[HSE06 + spin-orbit coupling] monoclinic Mg2ZnS3 (space group Cc), n-type conduction: absolute Seebeck coefficient S(T = 900 K) at doping level N = 1e+18 cm⁻³ = -462 μV K⁻¹, absolute Seebeck coefficient S(T = 900 K) at doping level N = 1e+19 cm⁻³ = -269 μV K⁻¹, absolute Seebeck coefficient S(T = 900 K) at doping level N = 1e+20 cm⁻³ = -112 μV K⁻¹